First-principles data

unsupported 8-cation-layer HfO2 (112) slab cleaved from the tetragonal P42/nmc phase, indexed on a 3.6 × 3.6 × 5.2 Å cell, with 3 HF taken up on each face per 36 Å² cell; r2SCAN+rVV10 (remark: not checked against measurements; it may have no barrier to the lower form; sensitive to the arrangement of H; only metastable; the k-mesh can miss a band edge); electron affinity (EA) based on the bulk conduction band edge, averaged over the top and bottom surfaces 2.75 eV